formula	symmetry	case	theory	remark	result
Ni2Co3Ru5	Amm2	Amm2 order with 30% unlike pairs	r²SCAN	doubtful: it includes the strain energy of another functional's geometry	relative energy taking the Amm2 atomic ordering with 60% unlike-species pairs as zero -41.40 meV per atom
Sb2S2Se	I41md, #109	-	DFT-LDA	doubtful: it includes the strain energy of another functional's geometry	formation energy -0.1 eV/atom
Mg7S5Se2	R-3m, #166	(0001) in-plane biaxial strain of -0.8%	HSE	-	calculated minimum direct band gap 3.850 eV; total energy per atom referenced to zero strain 1.283 meV per atom; mean in-plane stress (negative in compression) -1.388 GPa
BaLaCuS2Se	Cmcm, #63	-	GGA-PBEsol	-	electron band mass 0.77 m_0
RbLaO2	R-3m	-	rMGGAC	doubtful	m_h* (harmonic average over directions) 1.343 m_0
LiCuVF6	P312, #149	-	HSE	doubtful	calculated electronic band gap 0.0 eV
AZTS (Ag2ZnSnS4)	I-42m, #121	at 4.5 gigapascals	HSE	-	volume per atom 22 Å³ per atom
MgGa2SnN4	Pmm2	on the lattice of MgSc2SnN4	HSE	-	calculated electronic band gap 1.1 eV
HfCoNi4	F-43m	-	RPA@PBEsol	doubtful: it includes the strain energy of another functional's geometry	formation energy -0.3 eV/atom
KNaZnCdSbP	P3m1, #156	-	evGW@r2SCAN	-	calculated minimum direct band gap 1.109 eV; median optical transition energy 4.015 eV
Cs2BaF4	I4/mmm, #139	-	GGA-PBEsol	-	formation energy -3.1 eV/atom
TiMo2Si3C6	P3m1, #156	-	MACE-MPA-0 (machine-learned potential)	-	formation energy 0.0 eV/atom